DFT results

PBEsol on r2SCAN+rVV10 geometries gives a free-standing (101) slab of tetragonal (P42/nmc) Hf0.5Zr0.5O2 with 6 cation layers (indexed on a 3.6 × 3.6 × 5.2 Å cell, Hf and Zr in alternate planes, with 2 H2O taken up on each face, doped with 1 Ti for Hf per 45 Å² cell, dopants in the second cation layer at the face with the higher vacuum level before doping) (remark: not checked against measurements) a solution energy (taking up rutile TiO2 and giving off monoclinic HfO2) of 0.000 eV per Ti.
r2SCAN meta-GGA predicts that a Ga atom (bonded to 4 O; 3.11 Å from the defect) at an O vacancy holding one H (charge -1; as H on metal; the missing O was bonded to 3 Ga; nearest metals Ga at 1.4 Å, Ga at 1.7 Å, Ga at 2.1 Å, Ga at 3.1 Å and Ga at 3.5 Å) in amorphous Ga2O3 (remark: such values missed their lab check; a learned potential made the glass; metals trap two of the electrons) has a quadrupole coupling C_Q of ⁷¹Ga of -10.3 MHz and a field-gradient asymmetry η of 0.70.
PBEsol on rescaled r2SCAN geometries predicts that the Rh-N pair (Rh on Cu's site and interstitial N) in Cu (Fm-3m) (108-site supercell, 1.93 Å apart, sharing 4 host neighbours, N beside 5 Cu) (remark: not checked against measurements) has a binding energy (positive if they attract) of 0.160 eV.
r2SCAN meta-GGA predicts that an In atom (bonded to 7 O; 3.97 Å from the defect) at an O vacancy holding one H (charge +1; as H on metal; the missing O was bonded to 2 In and 2 Zn; nearest metals Zn at 1.9 Å, In at 2.0 Å, Zn at 2.3 Å, In at 2.4 Å and Ga at 3.4 Å) in amorphous InGaZnO4 (cooled at 3 K/ps) (remark: such values missed their lab check, which had only other elements; a learned potential made the glass) has a quadrupole coupling C_Q of ¹¹⁵In of -192 MHz and a field-gradient asymmetry η of 0.58.
r2SCAN meta-GGA gives Si on C's site near the interface of SiO2 on the polar faces of 4H-SiC (model 3) (0.5 Å into the 4H-SiC from interface 2, the C face, (000-1), of 4H-SiC against SiO2, at a site bonded to 4 Si, Fermi level at the VBM of 4H-SiC, against Si and graphite) (remark: one site in one model; includes a wider rearrangement of the stack; not converged with the cell's size; not checked against measurements) a formation energy (charge +1) of 2.89 eV and a formation energy (charge 0) of 3.22 eV.
DFT (PBEsol) predicts that a 3-atom Co cluster on bare α-MoO3(010) (lowest form found, unreacted with the surface) (remark: the same calculation in r2SCAN+rVV10 missed its lab check; an atom lies within the surface; may include a change of the surface itself; includes the cost of raising sunken adatoms to the surface) has an energy to detach one atom as an isolated adatom of -0.59 eV.
harmonic transition-state theory on RPBE//rev-vdW-DF2 predicts that the reaction Ni(acac)2* → Ni(acac)* + acac* on Ni/Si-terminated NiSi(111) precovered with 3.9 CH3 per nm² (1.54 nm² cell, acac: acetylacetonate) (remark: the path may rise further; a lower path may have been missed; any barrier to entering the layer is left out; only an estimate, as no saddle converged; may be too fast, as any rise to the separated fragments isn't counted; DFT didn't follow the whole path) has a log10 of the reaction probability per collision from the gas (300 °C, if the layer doesn't block it) of -22.8.
harmonic transition-state theory on RPBE//rev-vdW-DF2 gives the dissociation step *CHCHCCHCH → *CHCHCCH + *CH on the (100) facet of Ir a log10 of the forward rate constant in s⁻¹ (200 °C) of -1.5, a log10 of the forward rate constant in s⁻¹ (300 °C) of 1.1, a log10 of the forward rate constant in s⁻¹ (400 °C) of 2.9 and a log10 of the backward rate constant in s⁻¹ (300 °C, per site at unit coverages) of -1.1.
DFT-LDA predicts that wurtzite AlN with Zn on 8.33% of the cation sites and Ti on 8.33% of the cation sites ((0001) film at +2% biaxial strain, one quasi-random Al40Zn4Ti4N48 cell, uniform polarization reversal through the layered hexagonal structure) (remark: not checked against measurements) has a switching barrier of 189.0 meV per formula unit, an energy of the reversed state relative to the start, with the dopants left in place of 2.1 meV per formula unit and a spontaneous polarization (half the charge switched along c) of 120.3 μC/cm².
HSE06 + one-dimensional multiphonon theory gives the H_i–O_N pair in AlN (aluminum nitride) (total magnetic moment 1 μB for q = +1 and 0 μB for q = 0) (remark: one charge is never the lowest (negative U); other routes probably dominate; such values missed their lab check badly, and real capture can be far faster) a direct multiphonon capture cross-section at 300 K (electron capture at charge +1) of 2.7e-21 cm², a direct multiphonon capture cross-section at 150 K (electron capture at charge +1) of 1.3e-21 cm², a direct multiphonon capture cross-section at 450 K (electron capture at charge +1) of 1.4e-20 cm², a direct multiphonon capture coefficient at 300 K (electron capture at charge +1) of 5.7e-14 cm³/s and an activation energy of the capture cross-section near 300 K (electron capture at charge +1) of 0.07 eV.
optB88-vdW//rev-vdW-DF2 predicts that the reaction Hf(MeCp)2(CH3)* → Hf(MeCp)2* + CH3* on Hf/N-terminated HfN(100) (remark: this method puts whole depositions too far uphill) has a reaction energy (each species adsorbed separately) of -0.12 eV.
r2SCAN meta-GGA gives rock salt GaN with Zn on 16.7% of the cation sites and Ge on 16.7% of the cation sites (stress-free, one quasi-random Ga32Zn8Ge8N48 cell) (remark: not checked against measurements) a lattice constant a of 4.230 Å.
harmonic transition-state theory on RPBE//rev-vdW-DF2 predicts that the reaction Al(C2H5)(Cp)* → Al(C2H5)* + (Cp)* on Al-terminated Ni2Al3(10-11) (remark: an adsorbate's ring lies on the surface, and has nearly left its metal; the saddle has no imaginary mode on a rigid slab) has a log10 of the forward rate constant in s⁻¹ (200 °C) of 12.8, a log10 of the forward rate constant in s⁻¹ (300 °C) of 12.8 and a log10 of the forward rate constant in s⁻¹ (400 °C) of 12.8.
r2SCAN meta-GGA gives an In atom (bonded to 6 O; 3.59 Å from the defect) at interstitial H (charge -1; as H on metal; nearest metals In at 1.8 Å, In at 2.1 Å, Zn at 3.0 Å, In at 3.1 Å and In at 3.4 Å) in amorphous phase of In-Ga-Zn-O with 4:1:1 cation stoichiometry (remark: not checked against measurements; a learned potential made the glass; usually not the lowest form at this charge; without the cell's charged background, about 0.2 eV higher per unit of positive charge; with the core hole its sign may differ) an initial-state In 1s binding-energy shift (relative to its element's mean in the defect-free film) of -0.25 eV and an initial-state In 1s binding-energy shift (relative to the same atom without the defect) of -0.01 eV.
LAK on r2SCAN geometries gives a Ga atom (bonded to 5 O at 1.87 to 1.96 Å) in In-Ga-O in the amorphous phase (In:Ga at. ratio 1:5) (pristine structure from quench run 3) (remark: such values missed their lab check; a learned potential made the glass) a quadrupole coupling C_Q of ⁷¹Ga of -17.2 MHz.
RPBE//rev-vdW-DF2 gives the 1:2 reaction of gaseous TiI4 and SiH3N(CH3)2 yielding one formula unit of solid TiSi plus SiI4(g), 2 HN(CH3)2(g) and 2 H2(g) (remark: this method missed its lab check, putting depositions too far uphill) an electronic reaction energy of 0.68 eV, a reaction free energy with each gas at 1 bar (200 °C) of -0.18 eV, a reaction free energy with each gas at 1 bar (300 °C) of -0.37 eV and a reaction free energy with each gas at 1 bar (400 °C) of -0.56 eV.
B3LYP-D4/C-PCM predicts that the Ge(OH)3-SiH3 + OH⁻ + N(CH3)4⁺ reaction (aqueous, Ge-Si cleavage, SiGe cluster model) (3 additional explicit water molecules, 1 M preassociated etchant, associative pathway) (remark: this method missed its lab check; ωB97M-V's barriers for Ge and SiGe are far above those from measured etch rates) has a Gibbs energy rise at 25 °C (between the two points that set ωB97M-V's barrier) of 101.4 kJ/mol.
DFT-LDA gives orthorhombic antipolar ZrO2 (space group No. 61, Pbca) containing aluminum on 6.25% and tungsten on 3.12% of its cation sites (relaxed lattice parameters and positions (zero stress), one Zr29Al2WO64 SQS, no configurational averaging) (remark: not checked against measurements) an energy relative to the polar Pca21 phase of 0.1 meV per formula unit.
PBEsol ΔSCF on r2SCAN+rVV10 geometries gives a surface Ta atom (bonded to 3 N, and to Cl and Mo of the adsorbate; level with the adsorbate-free surface's top heavy atom) beside reacted MoCl5 (split into Cl2Mo (on Ta) and 3 × Cl (on Ta)) on bare θ-TaN(0001), ending in Ta (θ = 1.12 nm⁻²) (remark: its lab check passed, but had no case like this; the surface is metastable, as it has a lower form; other products may be lower) a core-level Ta 4f7/2 binding-energy shift (relative to the substrate's own line) of -0.79 eV.
B3LYP-D4/C-PCM gives the first intermediate in the aqueous cleavage of the Si-H bond of SiH-H on an edge of a ten-atom cage cut from silicon and capped with H, as on a (100) face (a cluster model of silicon) by OH⁻ with N(CH3)4⁺ (3 further explicit waters, etchant at 1 mol/L, its parts already together, associative path; at this point: adduct) a Si-H distance (bond to the leaving group) of 1.484 Å, a Si-O distance (new bond) of 1.770 Å and an angle between the new bond and the bond to the leaving group of 100 degrees.
HSEsol gives Al on Sn's site next to Sb on Sn's site in rutile SnO2 (P42/mnm) (in its lowest form at each charge) (remark: not checked against measurements) a relaxation volume (charge 0) of -10.3 Å³, a slope of the formation energy with tensile biaxial strain in the (001) plane (charge 0) of 126 meV/% and a slope of the formation energy with tensile strain under uniaxial stress along [100] (charge 0) of 25 meV/%.
ωB97M-V/C-PCM//B3LYP-D4 gives the aqueous oxidation of the Si-Si bond of SiH2(NH2)-SiH3 (a cluster model of silicon-rich nitride) by H2O2 (with 3 extra water molecules treated explicitly, 1 mol L⁻¹ etchant, oxidation via a multistep mechanism) (remark: this method missed its lab check; probably too high, as this functional overestimates saddles with a long O-O bond) a Gibbs energy of the third transition state relative to the separated reactants (2 Si-O bonds form, Si-Si breaks and O-O breaks, 25 °C) of 47.8 kJ/mol.
PBE0-D3(BJ)//ωB97X-D3(BJ) predicts that the gas-phase ligand exchange Sn(N(CH3)2)4 + BH3 → SnH(N(CH3)2)3 + BH2N(CH3)2 (remark: not checked against measurements) has an activation enthalpy at 298 K (from separated reactants, singlet path) of -122.9 kJ/mol.
PBE0-D3(BJ)//ωB97X-D3(BJ) gives the reactant complex of the gas-phase reaction CoCp2 + Si(OH)3(Si(OH)3) → Co(Si(OH)3)Cp + Si(OH)3(cyclo[CHCHCHCHCH]) (doublet; second reactant: a molecular model of an oxygen vacancy, which is an Si-Si bond; surface modeled: silica) (remark: not checked against measurements) an enthalpy at 298 K relative to the separated reactants of -26.1 kJ/mol.